Simulation summary

- orthorhombic LaCuGaAl<sub>2</sub> in Imm2, #44: r2SCAN meta-GGA ε″ (interband, 3 eV) 18, ε″ (interband, 5 eV) 8.4
- CaAc2TlN in P4/mmm: r²SCAN+rVV10 ε″ (interband, 0.5 eV) 35, ε″ (interband, 0.75 eV) 24, ε″ (interband, 1 eV) 18, ε″ (interband, 1.25 eV) 17, ε″ (interband, 1.5 eV) 17, ε″ (interband, 2 eV) 16